DFT results

We ran DFT-r2SCAN on trigonal MnFeSi (P3m1) and found that its mean Bader basin volume (Mn) is 9.9 Å³, its mean Bader basin volume (Fe) is 11.0 Å³ and its mean Bader basin volume (Si) is 11.1 Å³.
When orthorhombic Rb$_8$As$_2$Te (Immm) is calculated with r2SCAN+rVV10, the mean Bader basin volume (Rb) is 31.5 Å³, the mean Bader basin volume (As) is 59.5 Å³ and the mean Bader basin volume (Te) is 65.4 Å³.
We ran DFT-r2SCAN on orthorhombic Mn$_8$Sn$_2$B$_3$ (Pmmn) and found that its mean Bader basin volume (Mn) is 11.8 Å³, its mean Bader basin volume (Sn) is 22.4 Å³ and its mean Bader basin volume (B) is 9.4 Å³.
When MgTa5Ru6 (Immm) is calculated with DFT-r2SCAN, the mean Bader basin volume (Mg) is 4.9 Å³, the mean Bader basin volume (Ta) is 13.5 Å³ and the mean Bader basin volume (Ru) is 18.9 Å³.
We ran DFT-r2SCAN on RhPt3Ge4 (Pm) and found that its mean Bader basin volume (Rh) is 16.4 Å³, its mean Bader basin volume (Pt) is 19.1 Å³ and its mean Bader basin volume (Ge) is 13.6 Å³.
We ran r2SCAN+U on orthorhombic ZnNiCrO(PO$_4$)$_2$ (Pnma) and found that its mean Bader basin volume (Zn) is 10.7 Å³, its mean Bader basin volume (Ni) is 8.7 Å³, its mean Bader basin volume (Cr) is 6.9 Å³, its mean Bader basin volume (P) is 2.8 Å³ and its mean Bader basin volume (O) is 14.0 Å³.
When K2NaTlCl6 (P21/c) is calculated with r2SCAN+rVV10, the mean Bader basin volume (K) is 21.1 Å³, the mean Bader basin volume (Na) is 8.9 Å³, the mean Bader basin volume (Tl) is 17.4 Å³ and the mean Bader basin volume (Cl) is 33.4 Å³.
We ran r2SCAN+U+rVV10 on monoclinic KNaCoBr$_4$ (P2$_1$/m) and found that its mean Bader basin volume (K) is 22.0 Å³, its mean Bader basin volume (Na) is 10.4 Å³, its mean Bader basin volume (Co) is 13.5 Å³ and its mean Bader basin volume (Br) is 40.8 Å³.
When orthorhombic SrAu$_2$As$_4$ (Fddd) is calculated with r2SCAN+rVV10, the mean Bader basin volume (Sr) is 20.2 Å³, the mean Bader basin volume (Au) is 28.9 Å³ and the mean Bader basin volume (As) is 23.0 Å³.
We ran DFT-r2SCAN on orthorhombic Cu$_2$Au$_7$Al$_2$ (Immm) and found that its mean Bader basin volume (Cu) is 12.1 Å³, its mean Bader basin volume (Au) is 20.2 Å³ and its mean Bader basin volume (Al) is 7.0 Å³.
When rhombohedral Cu$_2$MnSn$_3$S$_8$ (R$\bar{3}$m) is calculated with DFT-r2SCAN, the mean Bader basin volume (Cu) is 14.6 Å³, the mean Bader basin volume (Mn) is 11.1 Å³, the mean Bader basin volume (Sn) is 14.8 Å³ and the mean Bader basin volume (S) is 24.9 Å³.
When orthorhombic Lu$_3$GaSe$_2$ (Immm) is calculated with DFT-r2SCAN, the mean Bader basin volume (Lu) is 15.6 Å³, the mean Bader basin volume (Ga) is 31.3 Å³ and the mean Bader basin volume (Se) is 29.6 Å³.
We ran r2SCAN+rVV10 on monoclinic Ba$_2$PtBi$_2$ (C2/m) and found that its mean Bader basin volume (Ba) is 29.6 Å³, its mean Bader basin volume (Pt) is 29.8 Å³ and its mean Bader basin volume (Bi) is 39.7 Å³.
When RbTiF4 (Cmcm, #63) is calculated with r2SCAN+U, the mean Bader basin volume (Rb) is 25.6 Å³, the mean Bader basin volume (Ti) is 8.1 Å³ and the mean Bader basin volume (F) is 16.1 Å³.
We ran DFT-r2SCAN on orthorhombic CaY$_5$Au$_6$ (Cmmm) and found that its mean Bader basin volume (Ca) is 13.6 Å³, its mean Bader basin volume (Y) is 15.6 Å³ and its mean Bader basin volume (Au) is 30.9 Å³.
We ran DFT-r2SCAN on cubic Cu$_6$MgO$_8$ (Fm$\bar{3}$m) and found that its mean Bader basin volume (Cu) is 13.5 Å³, its mean Bader basin volume (Mg) is 4.7 Å³ and its mean Bader basin volume (O) is 11.6 Å³.
When monoclinic RbCeBeSe$_3$ (P2$_1$/m) is calculated with r2SCAN+rVV10, the mean Bader basin volume (Rb) is 28.1 Å³, the mean Bader basin volume (Ce) is 21.1 Å³, the mean Bader basin volume (Be) is 2.7 Å³ and the mean Bader basin volume (Se) is 39.9 Å³.
We ran r2SCAN+rVV10 on monoclinic K$_2$U$_2$PuSe$_6$ (C2/m) and found that its mean Bader basin volume (K) is 22.3 Å³, its mean Bader basin volume (U) is 21.8 Å³, its mean Bader basin volume (Pu) is 21.9 Å³ and its mean Bader basin volume (Se) is 39.5 Å³.
When tetragonal Mg$_2$Rh$_5$GeSi$_2$ (P4/mbm) is calculated with DFT-r2SCAN, the mean Bader basin volume (Mg) is 5.6 Å³, the mean Bader basin volume (Rh) is 19.8 Å³, the mean Bader basin volume (Ge) is 14.4 Å³ and the mean Bader basin volume (Si) is 10.5 Å³.
When VSbO4 (Pnna) is calculated with DFT-r2SCAN, the mean Bader basin volume (V) is 6.5 Å³, the mean Bader basin volume (Sb) is 17.7 Å³ and the mean Bader basin volume (O) is 12.7 Å³.
When Y3FePd12 (P4/mmm) is calculated with DFT-r2SCAN, the mean Bader basin volume (Y) is 13.1 Å³, the mean Bader basin volume (Fe) is 11.1 Å³ and the mean Bader basin volume (Pd) is 17.8 Å³.
We ran DFT-r2SCAN on triclinic scandium sesquiselenide (P$\bar{1}$) and found that its mean Bader basin volume (Sc) is 10.7 Å³ and its mean Bader basin volume (Se) is 33.5 Å³.
We ran r2SCAN+U+rVV10 on Ni(N2H5)2(SO4)2 (P-1) and found that its mean Bader basin volume (Ni) is 8.9 Å³, its mean Bader basin volume (N) is 10.9 Å³, its mean Bader basin volume (H) is 2.5 Å³, its mean Bader basin volume (S) is 3.6 Å³ and its mean Bader basin volume (O) is 15.0 Å³.
We ran DFT-r2SCAN on La5Ru2Ge (I4/mcm) and found that its mean Bader basin volume (La) is 25.2 Å³, its mean Bader basin volume (Ru) is 27.3 Å³ and its mean Bader basin volume (Ge) is 35.1 Å³.
When Sr2ZnMoO6 (I4/m) is calculated with DFT-r2SCAN, the mean Bader basin volume (Sr) is 15.8 Å³, the mean Bader basin volume (Zn) is 8.3 Å³, the mean Bader basin volume (Mo) is 8.2 Å³ and the mean Bader basin volume (O) is 12.6 Å³.
We ran r2SCAN+rVV10 on Tl2Rh2USe6 (C2/m, #12) and found that its mean Bader basin volume (Tl) is 30.8 Å³, its mean Bader basin volume (Rh) is 15.5 Å³, its mean Bader basin volume (U) is 20.0 Å³ and its mean Bader basin volume (Se) is 27.2 Å³.
When Zr5Au3B (P63/mcm) is calculated with DFT-r2SCAN, the mean Bader basin volume (Zr) is 14.6 Å³, the mean Bader basin volume (Au) is 27.3 Å³ and the mean Bader basin volume (B) is 14.9 Å³.
When MgCdTeSe (Cc) is calculated with r2SCAN+rVV10, the mean Bader basin volume (Mg) is 7.2 Å³, the mean Bader basin volume (Cd) is 23.2 Å³, the mean Bader basin volume (Te) is 49.9 Å³ and the mean Bader basin volume (Se) is 41.2 Å³.
We ran DFT-r2SCAN on orthorhombic Sc$_2$V$_4$Si$_5$ (Ibam) and found that its mean Bader basin volume (Sc) is 10.3 Å³, its mean Bader basin volume (V) is 11.1 Å³ and its mean Bader basin volume (Si) is 18.6 Å³.
When rhombohedral Ca$_4$Y$_3$ScSe$_8$ (R$\bar{3}$m) is calculated with DFT-r2SCAN, the mean Bader basin volume (Ca) is 13.7 Å³, the mean Bader basin volume (Y) is 16.0 Å³, the mean Bader basin volume (Sc) is 12.6 Å³ and the mean Bader basin volume (Se) is 34.2 Å³.
When tetragonal TiPd$_3$Pt$_4$ (I4/mmm) is calculated with DFT-r2SCAN, the mean Bader basin volume (Ti) is 8.7 Å³, the mean Bader basin volume (Pd) is 14.4 Å³ and the mean Bader basin volume (Pt) is 17.1 Å³.
We ran r2SCAN+rVV10 on orthorhombic sulfuric anhydride (Ama2) and found that its mean Bader basin volume (S) is 4.2 Å³ and its mean Bader basin volume (O) is 15.4 Å³.